Task: estimate the GGA-PBEsol result for Ba2CuGa7 (space group C222).
Answer: density of states within about 0.4 eV of the Fermi level 0.355 states/eV per atom

Q: What does r²SCAN give for RuIr (space group P-6m2)?
A: The volume is 13.9 Å³/atom.

Task: estimate the r²SCAN result for the SnCdPbTe<sub>3</sub>(010) surface (space group Imm2) (12.6 Å film).
Answer: electron affinity 4.15 eV

Task: estimate the HSE06 result for the AlNb<sub>4</sub>C<sub>2</sub>P(11-20) surface (space group P-6m2) (4.8 Å film).
Answer: work function 3.93 eV

Q: What does BEEF-vdW give for the O3-type sodium titanium disulfide(11-20) surface (10.4 Å film)?
A: The density of states within about 0.2 eV of the Fermi level is 0.577 states/eV per atom.

Task: estimate the r²SCAN result for a neutral missing Ni atom (site 3 of 4) in Ni<sub>9</sub>Fe<sub>2</sub>Ta (space group P4/mmm) (48-atom cell).
Answer: density of states within about 0.4 eV of the Fermi level 0.545 states/eV per atom, spin polarisation near the Fermi level -45.69 %, net spin moment of the cell 41.13 μB and largest spin moment on one atom 3.334 μB

Task: estimate the r²SCAN result for a neutral missing Pt atom in Cu<sub>3</sub>AgPt (space group I4mm) (45-atom cell, from the pure elements).
Answer: defect formation energy 1.48 eV

Task: estimate the HISS result for Cu<sub>4</sub>La<sub>4</sub>O<sub>4</sub>SSe<sub>3</sub> (space group P4mm).
Answer: calculated widest gap near the Fermi level 3.287 eV and calculated gap between filled and empty levels 3.287 eV

Q: What does HSE06 give for the ZrSnBr<sub>6</sub>(11-20) surface (space group R-3) (17.1 Å film)?
A: The surface energy is 0.08 J/m2.

Q: What does EV93 give for the FePTe(001) surface (space group P2<sub>1</sub>/c) (8.2 Å film)?
A: The work function is 4.22 eV.

Task: estimate the GGA-PBEsol result for a neutral In vacancy (site 1 of 2) in In2GaAl3Sb6 (space group P3m1) (36-atom cell, from the pure elements) (remark: doubtful).
Answer: defect formation energy 1.73 eV

Q: What does r²SCAN give for Pt-site Si in A15 PtTi<sub>3</sub> (1 in 8)?
A: The density of states within about 0.4 eV of the Fermi level is 1.111 states/eV per atom.

Task: estimate the DD-r2SCANH result for O-site H (site 1 of 6) in NbTaO<sub>5</sub> (space group C2) (1 in 20).
Answer: calculated widest gap near the Fermi level 3.044 eV, calculated gap between filled and empty levels 1.351 eV, net spin moment of the cell 1 μB and largest spin moment on one atom 0.694 μB

Task: estimate the HSEsol result for a (101) film of Co2PtNi2Al5 (about 8 Å thick (on the ordered crystal's own axes), with Si for the outermost Al).
Answer: net moment 0.34 μB/atom

Task: estimate the PET-OMat-S+D3(BJ) (machine-learned potential) result for SbSeS (space group Cm).
Answer: volume 24.5 Å³/atom

Q: What does r2SCAN+D4 give for the CsO<sub>3</sub>Br(11-20) surface (space group R3m) (16.1 Å film)?
A: The ionization energy is 6.85 eV.